reaction O2* → 2 O* on Rh(211) precovered with 1.7 MeCp per nm², 1.78 nm² cell / rev-vdW-DF2 (remark: this method missed its lab check on clean surfaces' barriers; the layer has a lower arrangement that the search missed; counts from the reactant's rearranged layer; the top may be too high, as its layer is in a higher form than the reactant's; the clean surface's value is doubtful; the clean surface's cell may differ in width) / ETS(covered) − ETS(clean), both relative to the gas phase -0.21 eV